Calculated properties

1. tetragonal PdZr2Sb3 [P-4m2]: DFT (r2SCAN) density 8.04 g/cm³, energy above competing phases 87 meV/atom, cohesive energy 4.52 eV/atom, states at Fermi level 0.45 per eV per atom
2. tetragonal Al2Pd2Ba [I4/mmm]: DFT (PBEsol) density 6.40 g/cm³, states at Fermi level 0.50 per eV per atom
3. NbAsO4 [C2/c]: DFT (r2SCAN) density 4.86 g/cm³, energy above competing phases 61 meV/atom, cohesive energy 5.60 eV/atom
4. orthorhombic GaHf [Cmcm]: DFT (r2SCAN) density 11.16 g/cm³, energy above competing phases -40 meV/atom, cohesive energy 5.20 eV/atom, states at Fermi level 0.45 per eV per atom
5. YMg2ZnN3 [P63/mmc]: DFT (r2SCAN) density 4.51 g/cm³, cohesive energy 4.37 eV/atom
6. tetragonal In5YbK [P4/mmm]: DFT (r2SCAN) density 5.90 g/cm³, energy above competing phases 142 meV/atom, cohesive energy 2.38 eV/atom, states at Fermi level 0.56 per eV per atom
7. orthorhombic NaHCl2 [Pnnm]: DFT (r2SCAN) density 1.90 g/cm³, energy above competing phases 5 meV/atom, cohesive energy 2.84 eV/atom
8. monoclinic NaH3SSe [Cc]: rev-vdW-DF2 density 2.06 g/cm³, energy above competing phases 26 meV/atom
9. hexagonal CoThSi [P63/mmc]: DFT (r2SCAN) density 9.17 g/cm³, cohesive energy 5.72 eV/atom, states at Fermi level 0.749 per eV per atom
10. cubic IrGeP [P213]: DFT (r2SCAN) density 9.76 g/cm³, cohesive energy 5.06 eV/atom, states at Fermi level 0.462 per eV per atom
11. triclinic VO4Cl [P1]: r2SCAN+rVV10 density 3.17 g/cm³, energy above competing phases 169 meV/atom, cohesive energy 4.28 eV/atom
12. orthorhombic LiSbS2 [Fdd2]: rev-vdW-DF2 density 3.90 g/cm³